Computed values

Compound	Case	Method	Remark	Result
gaseous V(O)Me3	name: trimethyloxovanadium	r²SCAN-D4//ωB97X-D3(BJ)	not checked against measurements	vertical ionization energy 9.83 eV; adiabatic ionization energy (the cation is rearranged) 7.73 eV; vertical electron affinity 0.60 eV; adiabatic electron affinity 1.18 eV; anion vertical detachment energy 1.57 eV
gaseous SeH(OiPr)	name: hydrido(isopropoxo)selenium	ωB97M-V//ωB97X-D3(BJ)	not checked against measurements	vertical ionization energy 9.02 eV; adiabatic electron affinity 0.60 eV
gaseous CaF2	name: calcium difluoride	CCSD(T)//ωB97X-D3(BJ)	not checked against measurements	vertical ionization energy 12.30 eV; adiabatic ionization energy 11.24 eV; vertical electron affinity 0.55 eV; adiabatic electron affinity 0.72 eV; anion vertical detachment energy 0.93 eV
gaseous TaO(OH)2	name: dihydroxooxotantalum	CCSD(T)//ωB97X-D3(BJ)	not checked against measurements	vertical ionization energy 8.23 eV; adiabatic ionization energy 7.78 eV; vertical electron affinity 1.10 eV; adiabatic electron affinity 1.26 eV; anion vertical detachment energy 1.34 eV
gaseous CHClI	name: chloroiodomethyl radical	B2GP-PLYP-D3(BJ)//ωB97X-D3(BJ)	not checked against measurements	vertical ionization energy 8.06 eV; vertical electron affinity 0.56 eV; adiabatic electron affinity 1.58 eV; anion vertical detachment energy 2.56 eV
gaseous CBrI	name: bromoiodomethylene	CCSD(T)//ωB97X-D3(BJ)	-	vertical ionization energy 9.06 eV; adiabatic ionization energy 8.47 eV
gaseous SnCl3(OMe)	name: trichloro(methoxo)tin	r²SCAN-D4//ωB97X-D3(BJ)	not checked against measurements	vertical ionization energy 10.45 eV; adiabatic ionization energy 9.74 eV; vertical electron affinity 0.98 eV; adiabatic electron affinity 2.37 eV; anion vertical detachment energy 3.40 eV
gaseous Al(OEt)3	name: triethoxoaluminium	PBE0-D3(BJ)//ωB97X-D3(BJ)	not checked against measurements	vertical ionization energy 9.52 eV; adiabatic ionization energy 9.08 eV; adiabatic electron affinity 0.26 eV; anion vertical detachment energy 1.39 eV